Simulation summary

When a substitutional molybdenum impurity (Mo_C) in C (Fd-3m) (charge -1, spin 1/2, about D2d symmetry, nucleus: C with 4 C at 1.50 to 1.56 Å, 2.59 Å from the atom with the most spin, mean of 8 alike) is calculated with HSE06 hybrid DFT, the A(¹³C) principal value (smallest in magnitude) is 8.22 MHz, the intermediate-magnitude principal value of the ¹³C hyperfine tensor is 8.63 MHz, the largest-magnitude principal value of the ¹³C hyperfine tensor is 12.3 MHz and the core-polarization contribution to the ¹³C isotropic hyperfine coupling constant is -0.53 MHz.
When chlorine at the carbon position next to vanadium at the silicon position in 4H-SiC (P6_3mc) (4H polytype, charge +3, spin 1/2, on the quasi-cubic site of C and the quasi-cubic site of Si, about Cs symmetry, nucleus: C with 4 Si at 1.94 to 2.01 Å and 1 V at 2.22 Å, 2.22 Å from the atom with the most spin) is calculated with HSE06 hybrid DFT, the A(¹³C) principal value (smallest in magnitude) is 0.04 MHz, the intermediate-magnitude principal value of the ¹³C hyperfine tensor is -5.35 MHz, the largest-magnitude principal value of the ¹³C hyperfine tensor is -9.46 MHz and the core-polarization contribution to the ¹³C isotropic hyperfine coupling constant is -1.53 MHz.